Calculated properties

HSE12 gives Ni₅Sc₄Sr(110) surface (space group P4/mmm) (4.5 Å thick film) a work function of 2.79 eV.
TASK gives a free-standing 2D crystal of BrPoSb (space group P3m1) (3 monolayers) (remark: doubtful) a work function of 6.61 eV.
HSE06 gives the (010) surface of IrPTe (space group Pmn21) (9.8 Å film) (remark: doubtful) a work function of 4.87 eV.
r²SCAN+rVV10 predicts that Ga₂InNi₂(0001) surface (space group P3̄m1) (9.7 Å thick film) has a work function of 4.71 eV.